Simulation summary

Formula & Space group & System & Method & Result \\
\hline
SnBi2Sb2Te7 & P-3m1 & - & PBE+D3(BJ) & lattice constant a 4.352 Å; unit-cell parameter c 23.60 Å \\
ZnSiN2 & R3m & Al substituting for Si, under -1.6% of biaxial strain in the (0001) plane (on the ordered crystal's own axes), 1 in 7 & GGA-PBE & lattice constant a 3.040 Å; unit-cell parameter c 15.85 Å; average distance from the dopant site to its nearest neighbor 1.797 Å; atomic volume change ΔΩ/Ω_0 0.286 % \\
GaIn2N3 & P3m1 & Zn atom occupying an In lattice site (ZnIn) (site 1 of 2), substitution level 1/8 & r²SCAN & lattice constant a 3.385 Å; unit-cell parameter c 8.396 Å; average bond length at the dopant site (4 nearest neighbors) 2.037 Å; atomic volume change ΔΩ/Ω_0 -2.425 % \\
AsIn2N & P3m1 & Si atom occupying a N lattice site (SiN) (site 1 of 2), 25% Si doping & GGA-PBE & lattice constant a 4.016 Å; unit-cell parameter c 13.56 Å; average bond length at the dopant site (4 nearest neighbors) 2.602 Å; atomic volume change ΔΩ/Ω_0 6.948 % \\
Ca3GeS & Pnma & N substituting for S, 12.5% N & r²SCAN & lattice constant a 7.582 Å; b lattice parameter 10.16 Å; unit-cell parameter c 7.033 Å; average bond length at the dopant site (6 nearest neighbors) 2.473 Å; atomic volume change ΔΩ/Ω_0 -2.368 % \\
Al3InLa2 & Pmm2 & - & GGA-PBEsol & lattice constant a 3.823 Å; b lattice parameter 4.692 Å; unit-cell parameter c 8.145 Å \\
AlILiP & R3m & Hg atom occupying a Li lattice site (HgLi), substitution level 1/7 & LDA & lattice constant a 4.220 Å; unit-cell parameter c 19.62 Å; average bond length at the dopant site (3 nearest neighbors) 2.525 Å; atomic volume change ΔΩ/Ω_0 2.818 % \\
Ge4Se3Sn2Te3 & Cm & Sb atom occupying a Te lattice site (SbTe) (site 2 of 2), 16.7% Sb doping & GGA-PBEsol & lattice constant a 7.095 Å; b lattice parameter 12.42 Å; unit-cell parameter c 7.339 Å; average bond length at the dopant site (6 nearest neighbors) 2.926 Å; atomic volume change ΔΩ/Ω_0 -1.207 % \\